Computed values

## hexagonal rubidium disulfide (Rb2S2) (P-62m, hexagonal), N on the S site, crystallographic site 2e, x/a = 0, y/b = 0, z/c = 0.32
HSE06 hybrid DFT results
E(+1/0) - E_VBM: 1.31 eV
donor ionization energy (+1/0): 1.36 eV

## orthorhombic silver thioarsenate (Ag3AsS4) (Pmn2_1, orthorhombic), Ag self-interstitial
HSE06 hybrid DFT results
E(+1/-1) - E_VBM: 1.36 eV
E_CBM - E(+1/-1): 0.21 eV